Calculated properties

When Na2ZnHfO4 (C2/m) is calculated with PBEsol, the bulk modulus is 108 GPa.

We ran PET-OMat-S (machine-learned potential) on Nb4VN5 (C2/m) (remark: not the ground state) and found that its bulk modulus is 268 GPa.

When ZrSSe (P3m1) is calculated with PBE+D3(BJ), the bulk modulus is 38 GPa.

We ran PET-OMat-S (machine-learned potential) on NbV3O8 (Immm) and found that its bulk modulus is 213 GPa.

We ran SevenNet-0 (machine-learned potential) on HfSn2GeO8 (Cm) and found that its bulk modulus is 151 GPa.

When ordered Hf0.25Ti0.75Si2 (C222) is calculated with PET-MAD-S 1.6 (machine-learned potential), the bulk modulus is 130 GPa.

When hafnium silicate (Cmmm) is calculated with LDA, the bulk modulus is 274 GPa.

When HfPtS4 (P2/m) is calculated with PET-OMAD-S+D3(BJ) (machine-learned potential), the bulk modulus is 51 GPa.

We ran PBEsol on Zn3SeTe2 (Imm2) and found that its bulk modulus is 55 GPa.

When CuAlSSe (R3m) is calculated with LDA, the bulk modulus is 78 GPa.

In the lab, Pd (Fm-3m) shows a bulk modulus of 189 GPa (isothermal). We ran PET-OMAD-S (machine-learned potential) on Pd (Fm-3m) and found that its bulk modulus is 206 GPa.

When In2Ga2N3Sb (P1) is calculated with SevenNet-l3i5 (machine-learned potential), the bulk modulus is 41 GPa.